Calculated properties

We ran r2SCAN with HSE06 band edges on molybdenum on the silicon site in tetragonal ZrSiO4 (I4_1/amd) (remark: less sure for a partly filled d or f shell; a charge may not be stable; an unsure finite-size correction; the carriers may be the host's own; the host's gap may be too narrow) and found that its (3−/4−) defect level above the top of the valence band is 6.26 eV and its (3−/4−) defect level below the bottom of the conduction band is 0.18 eV. We ran r2SCAN with HSE06 band edges + a polaron self-interaction correction on Na on Sr's site in Aurivillius-phase SrBi2Ta2O9 (Cmc21) (remark: a charge may not be stable; the host's gap is unsure; the carriers probably lie mostly on the host's atoms; this method missed its lab check) and found that its (0/−) defect level above the top of the valence band is 0.77 eV and its (0/−) defect level below the bottom of the conduction band is 3.00 eV. When Pt on Ti's site in rutile TiO2 (P42/mnm) (net spin 2 μB at charge +2 and 1 μB at charge +1) is calculated with HISS (remark: the spin is unsure; depends on the cell's size; the host itself traps this carrier about as well; this method missed its lab check), the (2+/+) defect level above the top of the valence band is 0.94 eV and the (2+/+) defect level below the bottom of the conduction band is 3.22 eV. When fluorine on the oxygen site complexed with chlorine on the oxygen site in α-Al2O3 (in its lowest form at each charge) is calculated with DD-r2SCAN (remark: the pair may not be bound; its two charges lie on unlike sites or axes; not checked against measurements), the (2+/0) defect level above the top of the valence band is 8.15 eV, the pressure coefficient of the energy separation from the VBM up to the (+2/0) level is 10 meV/GPa and the pressure derivative of the (+2/0) level depth below the conduction-band minimum is 40 meV/GPa.